HISS predicts that YCuSnS3 (space group Ama2) has a theoretical max. energy gap near E_F of 2.381 eV and a theoretical energy gap between occupied and unoccupied states of 2.381 eV.

r2SCAN meta-GGA predicts that the Ca2FeN2 (001) surface (space group C2/m, #12) (11.2 Å thick layer) (remark: not the ground state) has a maximum local spin moment of 2.110 μ_B.

r2SCAN meta-GGA predicts that Ru6Co6Cu3Ni (space group Fmm2, #42) has a DOS within ~0.4 eV of E_F of 0.889 states/eV per atom, a spin polarization near the Fermi level of -5.21 % and a maximum local spin moment of 2.051 μ_B.

rMS-RPBEl predicts that KPrS2 (space group R-3m, #166) has a spin polarization near the Fermi level of 100 % and a maximum local spin moment of 1.934 μ_B.

r²SCAN+rVV10+SOC gives Sc4CPb2 (space group I4/mmm) a theoretical energy band gap of 0.0 eV.

DFT (PBEsol) predicts that Bi substituting for Mn in Mg5MnS6 (space group C2/m) (1 in 4) (remark: doubtful) has a net spin magnetization integrated over the cell of 14 μ_B.

DFT-LDA gives gallium substituting for tin (site 2 of 4) in Sn2Si2Ge3 (space group Cm, #8) (1 of 12 replaced) (remark: doubtful: it includes the strain energy of another functional's geometry) a substitution energy of -0.2 eV.

PBEsol+DMFT gives the La3Ni2N3P2 (100) surface (space group I4/mmm, #139) (3.8 Å thick layer) a largest screened d-shell local moment in the paramagnetic phase of 0.038 μ_B, an instantaneous d-shell moment (maximum over sites) of 0.720 μ_B and a quasiparticle mass enhancement of 1.024.